With DFT-r2SCAN, we obtain for N8Sc3TaZr3 [R-3m] a mean imaginary dielectric constant ε₂ due to interband transitions at wavelengths of 800 to 2500 nm of 2.2.

With r2SCAN+U, we obtain for ZnCrF5 [C2/c] a minimum Cr–F interatomic distance of 1.89 Å and a minimum Zn–F interatomic distance of 1.91 Å.

Calculations on AgC2MgO6 [P-1] with DFT-r2SCAN yield a C24 of -4.5 GPa, a C25 of 1.2 GPa, a C26 of 4.6 GPa, a C34 of -12.8 GPa, a C35 of 3.1 GPa and a C36 of 3.0 GPa.

With DFT-r2SCAN, we obtain for AuZnZr2 [P4/mmm] a DOS at the Fermi level of 0.88 per eV per atom.

With DFT-r2SCAN, we obtain for Mg3Ir [P63cm] a DOS at the Fermi level of 0.34 per eV per atom.

With DFT-r2SCAN, we obtain for AgPbPr [P63mc] a mean imaginary dielectric constant ε₂ due to interband transitions at wavelengths of 800 to 2500 nm of 19.

Calculations on AuHSe2 [C2/m] with r2SCAN+rVV10 yield an E_f of -0.01 eV atom⁻¹.

With r2SCAN+rVV10, we obtain for AlGd2I2Si [P3m1] a total DOS at the Fermi energy calculated with SOC of 0.24 per eV per atom.

With DFT-r2SCAN, we obtain for YSiS3 [P21/c] an atomic volume of 21.4 A^3/atom.

Calculations on HfSb4Sc3 [Cmmm] with r2SCAN+rVV10 yield a colour parameter L* of 72, a CIELAB a* of -2, a CIE b* of 2 and a CIELAB chroma C* of 3.

With DFT-r2SCAN, we obtain for Al3Ni2Th [P6/mmm] an absolute value of eQV_zz/h at the nickel nucleus of 2.41 MHz, a position of the highest-frequency peak in the nickel NQR spectrum of 1.20 MHz, a Vzz at the Al nucleus of -1.31 ×10²¹ V/m², an Al quadrupolar asymmetry parameter ηQ of 0.07, an absolute value of eQV_zz/h at the aluminum nucleus of 4.66 MHz and a position of the highest-frequency peak in the aluminum NQR spectrum of 1.40 MHz.

Calculations on Zr4AuGaC2 [P-6m2] with DFT-r2SCAN yield a total DOS at the Fermi energy calculated with SOC of 0.65 per eV per atom.

Calculations on MgPTe3 [R-3] with r2SCAN+rVV10 yield a C15 of -4.4 GPa.

With r2SCAN shifted to the HSE06 gap, we obtain for CrNaS4Sn [Pm] a calculated absorption onset energy minus bandgap of 0.81 eV, an energy at which direct absorption first reaches 10 per micrometre of 3.04 eV, an optical absorption coefficient for vertical transitions at a wavelength of 589 nm of 0.00 per μm and a theoretical maximum power conversion efficiency of a 0.5 μm thick solar cell from direct absorption of 6.8 %.

With DFT-r2SCAN, we obtain for Ge2Ru2Y [I4/mmm] a real part of the dielectric constant at a wavelength of 633 nm of 5.1 and an ε2 at 633 nm of 16.

Calculations on CoMn2SiO4 [Cm] with r2SCAN+U yield an electron effective mass me* along the b direction of 0.71 m0, an electron effective mass at 13° from c* of 0.92 m0 and an effective electron mass at 13° to the a direction of 1.4 m0.

With DFT-r2SCAN, we obtain for Hf6NiAl2 [P-62m] a mean net atomic charge of Hf from Bader analysis of 0.80 e, a mean net atomic charge of Ni from Bader analysis of -2.10 e and a mean net atomic charge of Al from Bader analysis of -1.33 e.

Calculations on CCoCr2 [Pnma] with DFT-r2SCAN yield a mean net atomic charge of Cr from Bader analysis of 0.78 e, a mean net atomic charge of Co from Bader analysis of -0.09 e and a mean net atomic charge of C from Bader analysis of -1.48 e.

With DFT-r2SCAN, we obtain for CsF7Hg2Na2 [I4/mmm] a mh* (ab plane) of 0.61 m0.

With r2SCAN+rVV10, we obtain for PY2 [R-3m] an E_f of -1.19 eV atom⁻¹.

With r2SCAN+rVV10, we obtain for LaIrIn2Bi [P4/mmm] a per-atom electron population of the occupied La(5d) states of 2.0, a La 5d-band center vs. EF (occupied states) of -2.63 eV, a per-atom electron population of the occupied La(4f) states of 0.3, a La 4f-band center vs. EF (occupied states) of -1.62 eV, a per-atom electron population of the occupied Ir(5d) states of 8.1 and an Ir 5d-band center vs. EF (occupied states) of -2.71 eV.

Calculations on Ba3GdS6Ti [R-3c] with r2SCAN+rVV10 yield a Vzz at the S nucleus of 1.82 ×10²¹ V/m², a S quadrupolar asymmetry parameter ηQ of 0.75, an absolute value of eQV_zz/h at the sulfur nucleus of 3.05 MHz and a position of the highest-frequency peak in the sulfur NQR spectrum of 1.66 MHz.

With DFT-r2SCAN, we obtain for GaMn2Ni3 [P-3m1] a manganese 3d density of states at the Fermi energy per eV per manganese atom of 0.23, a nickel 3d density of states at the Fermi energy per eV per nickel atom of 1.01, a gallium 4s density of states at the Fermi energy per eV per gallium atom of 0.050 and a gallium 4p density of states at the Fermi energy per eV per gallium atom of 0.42.

With DFT-HSE06, we obtain for Sr6P3F [Cmc21] a calculated VBM–CBM gap of 0.00 eV.